DFT (PBEsol) predicts that Pb<sub>3</sub>SSe<sub>2</sub> in #164 has an energy of formation of -0.55 eV/atom.
HSE06 hybrid DFT predicts that Cs2CrF5 in P4/mmm has a density of 3.871 g/cm³, a mean distance to the nearest neighbour of 2.212 Å, a lattice constant a of 6.695 Å, a lattice constant c of 3.950 Å and a mean distance from the Cr site to its 4 nearest neighbours of 1.897 Å.
r2SCAN meta-GGA predicts that TiCr2CN2 in P3m1 has a lowest optical phonon at the zone centre (negative if imaginary) of 205.9 cm⁻¹.
r2SCAN meta-GGA gives As<sub>2</sub>BiCsZn<sub>4</sub> in #123 (+1% uniaxial strain along [001]) a density of states within about 0.2 eV of the Fermi level of 0.074 states/eV per atom, an energy relative to the unstrained cell of 0.358 meV/atom and a uniaxial stress, positive in tension of 0.419 GPa.
LAK predicts that InPd<sub>2</sub>Sn in #123 has a density of states within about 0.2 eV of the Fermi level of 0.322 states/eV per atom.
LC-ωPBE gives HfO<sub>6</sub>Sn<sub>2</sub> in #162 (+2.4% uniaxial strain along [0001]) a lowest optical phonon at the zone centre (negative if imaginary) of 112.0 cm⁻¹.
DFT (PBEsol) predicts that CNNbTi in #10 (on the lattice of VTiCN) has a phonon-limited resistivity at 300 K of 15.8 μΩ cm.
r2SCAN meta-GGA predicts that Sr2Sb5As in Cm has a volume of 32.9 Å³/atom.
rev-vdW-DF2 gives ClIrTe in #156 a theoretical band gap of 1.10 eV.
DFT (PBEsol) predicts that KYS2 in R3m has a static permittivity of 12.0.
HSE06 hybrid DFT predicts that GePt in #129 has a theoretical band gap of 0.00 eV. Experiment gives GePt (B31, Pnma) a band gap of 0 eV (a metal, no gap).
BEEF-vdW predicts that BaBi<sub>2</sub>Mn<sub>2</sub> in #139 (at 0.5 GPa) has a theoretical smallest direct gap of 0.507 eV.
DFT (PBEsol) predicts that TaTi2MoCo2 in Fmm2 has a lowest optical phonon at the zone centre (negative if imaginary) of 130.0 cm⁻¹, an electron-phonon coupling constant λ of 0.557 and an electrons' mean free path at 300 K of 1.853 nm.
r2SCAN+D3(BJ) predicts that AlIn<sub>3</sub>Mg<sub>2</sub>Se<sub>8</sub> in #166 has a mean electronic relative permittivity of 6.708 and a long-wavelength refractive index (mean over directions) of 2.590.
DFT (PBEsol) gives MnCuZn6 in P4/mmm (remark: doubtful: it relaxed to a cell whose proportions differ from the given one's by over 8%) a lowest optical phonon at the zone centre (negative if imaginary) of 114.0 cm⁻¹.
EAM (force field) predicts that Cu<sub>2</sub>Ti<sub>3</sub> in #139 has an elastic constant C44 of 74.03 GPa, a Poisson's ratio (Hill average) of 0.354, a longitudinal speed of sound in a polycrystal of 5.123 km/s, a transverse speed of sound in a polycrystal of 2.432 km/s and an elastic Debye temperature of 327.2 K. When Cu0.4Ti0.6 (alloy, amorphous) is measured, the Debye temperature is 306 K (calorimetric, melt-spun ribbon, from low-temperature T^3 term, pulse calorimetry).